First-principles data

We ran r²SCAN+rVV10//rev-vdW-DF2 on dissociation of adsorbed SiBr into Br* and Si* on Mo(110) at a Si precoverage of 14.3 nm⁻² (1.12 nm² of surface per periodic cell) (remark: the same calculation in rev-vdW-DF2 missed its lab check on clean surfaces' barriers; the surface itself rearranges; the layer rearranges into a higher form than its reference, and a lower one may exist; a lower path, on which other bonds change too, may exist) and found that its reverse activation energy relative to the separately adsorbed products is 1.05 eV.

When NH₂* → NH* + H* over Ru(0001) with a NH precoverage of 9.8 per nm² (1.02 nm² of surface per periodic cell) is calculated with r²SCAN+rVV10//rev-vdW-DF2 (remark: the same calculation in rev-vdW-DF2 missed its lab check on clean surfaces' barriers; the barrier may be too high, as the path starts above the reactants' lowest state), the reverse activation energy relative to the separately adsorbed products is 1.16 eV and the ΔETS relative to the clean surface (gas-phase reference for both) is 1.20 eV.

When the reaction SiCl* + H* → HCl* + Si* on Co/Si-terminated CoSi(100) precovered with 16.2 Si per nm² (1.17 nm² cell) is calculated with r²SCAN+rVV10//rev-vdW-DF2 (remark: the same calculation in rev-vdW-DF2 missed its lab check on clean surfaces' barriers; the surface itself rearranges; the layer rearranges into a lower form than its reference; the barrier may be far too high, as the path may not begin at the reactant's lowest pose; the layer is metastable; the slab's lower magnetic state isn't used), the reverse activation energy relative to the separately adsorbed products is 1.16 eV.